(Be, Ti) co-doped layered hexagonal GaN with 12.5% Be and 12.5% Ti on the cation sites, layers held flat, zero external stress, random alloy modelled by one Ga36Be6Ti6N48 SQS / HSE06 on r²SCAN+rVV10 geometries (remark: not checked against measurements) / VBM relative to wurtzite, aligned at the anions 0.70 eV / CBM relative to wurtzite CBM (aligned at the anions) 0.41 eV
gas-phase reaction cyclo[CH2CH2CHCHCHCHCHCH] → cyclo[CH2CHCHCHCHCHCHCH] + H / a collision-limit estimate on PBE0-D3(BJ) with Lindemann falloff (remark: not checked against measurements) / log10(k_max / s⁻¹) at 300 °C in 100 Pa N2, with k_max an upper bound on the rate constant -3.4
tetragonal TiTaN2 in I41/amd, No. 141, hydrogen trapped by the nitrogen vacancy, H coordination: 3 Ti + 3 Ta / r²SCAN (remark: the real crystal is probably full of vacancies, unlike this ideal one) / q_Bader(H) -0.77 e / QTAIM atomic basin volume of H 4.6 Å³
Mo(acac)3* → Mo(CH3C(O)CC(CH3)O)(acac)2* + H* step on Mo(110) with 9.1 H per 100 Å² preadsorbed, 1.75 nm² cell, acac: acetylacetonate / rev-vdW-DF2 / C-H separation at the saddle point for the dissociating bond 1.53 Å / abs(ν_imag) at the TS, rigid slab 1046 cm-1 / net adsorbate charge at the transition state from Bader analysis -2.41 e / ZPE correction to the forward barrier -0.19 eV
aminated monoclinic HfO2(001) bearing 3.8 μ-NH2 and 3.8 μ-OH per nm², band of the Hf-N stretch of NH bonded to three Hf (mixed with the antisymmetric Hf-O stretch of O bonded to three Hf; skeletal bend at Hf bonded to N and five O; the lower in wavenumber of 2 such; one mode per cell) at the reacting site after the step N-H* + HfCl4 → N-HfCl3* + HCl, cell area 1.1 nm² / PBEsol (remark: not checked against measurements; the product may have lower forms; less sure, as it couples to atoms that were held) / infrared intensity per cell for polarization perpendicular to the surface 12 km/mol
short-circuited Rh/o-Hf0.5Zr0.5O2/Rh heterostructure (polar Pca2_1 phase, all layers (111)-oriented), 6 cation planes thick, ordered alloy, fcc Rh strained to fit the film, abrupt single-domain model, polarization counted from cubic fluorite, polarized from bottom to top, with one O vacancy just under cation plane 6 from the bottom (by its place in the cubic fluorite), on a site that is fourfold in the bulk, one per 45 Å², neutral cell / r²SCAN+rVV10 (remark: not checked against measurements; includes a slide or shear of the stack) / energy of vacancy formation (uncorrected, O2 reservoir at 0 K) 5.64 eV
the gas-phase reaction PtF6 → PtF5 + F / CCSD(T)//PBE0-D3(BJ) (remark: not checked against measurements; spin-orbit coupling is treated only roughly) / reaction enthalpy at 298 K 183.8 kJ mol⁻¹
hexagonal Re in P63/mmc, No. 194, brittle cleavage parallel to the (10-11) crystallographic plane, cleaved between atomic layers spaced 1.75 Å apart / RPBE on rescaled r²SCAN geometries (remark: not checked against measurements; in r2SCAN the structure is unstable, or nearly so, even before it's strained) / work of cleavage into two relaxed (1×1) surfaces 6.33 J/m² / unrelaxed work of separation (both surfaces combined) 6.50 J/m² / ideal cleavage strength (rigid separation, estimated at the opening where the r2SCAN stress peaks) 44.3 GPa
amorphous indium zinc oxide with an atomic In:Zn ratio of 2:1, O atom (bonded to 4 In at 2.07 to 2.34 Å), defect-free quenched configuration #8 / HSE06 on r²SCAN geometries (remark: such values missed their lab check; a learned potential made the glass) / oxygen-17 quadrupolar coupling C_Q 3.13 MHz
amorphous indium zinc oxide with an atomic In:Zn ratio of 1:1, Zn atom (neighbours O at 1.88, 1.90 and 1.95 Å; nearest metal In at 3.02 Å; 4.5 Å from the defect) at an O vacancy holding one H (charge 0; as H on metal; the missing O was bonded to 3 In; nearest metals In at 2.0 Å, In at 2.3 Å, Zn at 2.8 Å, In at 2.8 Å and Zn at 3.2 Å) / HSE06 on r²SCAN geometries (remark: a learned potential made the glass; it may ionize in a larger cell; this form is never the stable one in HSE06) / spin-up minus spin-down s-electron count in the atomic PAW sphere 0.010 electrons / p component of the local spin magnetization in the PAW sphere 0.021 electrons / n_d↑ − n_d↓ in the atom's PAW sphere 0.012 electrons
β-Ga2O3, vacancy-Be pair (V_O–Be_Ga), charge 0, spin 1/2, on the Ga site with 4 O at a mean 1.84 Å and the O site with 3 Ga at a mean 1.91 Å, about Cs symmetry, nucleus: Ga with 4 O at 1.83 to 1.86 Å, 3.31 Å from the atom with the most spin, mean of 2 alike / DD-PBE0 on HSE06 geometries (remark: this charge is never the stable one; the isotropic part lacks core polarization) / A_iso(⁶⁹Ga) 73.9 MHz / dipolar hyperfine coupling T(⁶⁹Ga) (A∥ = A_iso + 2T) 1.74 MHz
reaction Co(tmeda)Cl2* + O* → Co(CH3N(CH3)CH2CHN(CH3)CH3)Cl2* + OH* on Co(0001), tmeda: tetramethylethylenediamine / harmonic transition-state theory on r²SCAN+rVV10//rev-vdW-DF2 (remark: the same calculation in rev-vdW-DF2 missed its lab check on barriers; its magnetic state may differ from rev-vdW-DF2's; the barrier may be far too high, as the path may not begin at the reactant's lowest pose; further bonds break past the saddle) / log10 k_b (s⁻¹ per site, unit coverages) at 300 °C 0.8
beta-Si3N4 (0001) (clean surface), F atom (in C5HF6O2; bonded to C; one of 6 alike) of reacted hexafluoroacetylacetone (enol) (split into C5HF6O2 (on N and Si) and H (on N)), adsorbed at an areal density of 0.67/nm² / HSE06 ΔSCF on r²SCAN+rVV10 geometries (remark: not checked against measurements; the surface is metastable, as it has a lower form; other products may be lower) / core-level F 1s binding-energy shift relative to F bonded to C in gaseous Hhfac, a mean over 6 such atoms -1.46 eV
α-quartz SiO2, S-As pair (S_O–As_Si), charge 0, spin 1/2, about C1 symmetry, nucleus: O with 2 Si at 1.61 Å, 6.27 Å from the atom with the most spin / HSE06 / integrated p spin density inside the atomic PAW sphere 0.007 electrons
4H-SiC, substitutional Ca impurity at the Si site, 4H polytype, charge +1, spin 3/2, on the quasi-cubic site of Si, about Cs symmetry, nucleus: Ca with 5 C at 2.24 to 2.98 Å, part of the defect, 2.25 Å from the atom with the most spin / HSE06 (remark: a state with opposed spins is lower; the ground state is unsure; the isotropic part lacks core polarization) / smallest principal ⁴³Ca hyperfine interaction constant by absolute value 4.97 MHz / principal ⁴³Ca hyperfine coupling of middle magnitude 5.28 MHz / largest-magnitude principal value of the ⁴³Ca hyperfine tensor 6.73 MHz
ring opening of SiF2O(SiH2O) (a cluster model for strained SiO2) by H3PO4 in water at the Si–O bond of SiF2-O, extra explicit waters: 3, etchant: 1 M, mechanism: associative / LC-ωPBE-D3(BJ)/SMD//B3LYP-D4 (remark: this method missed its lab check; in ωB97M-V/SMD it lies below a neighboring minimum, so is no barrier from that side) / G(TS4) − G(separated reactants) for H transfer at 25 °C -27.7 kJ mol⁻¹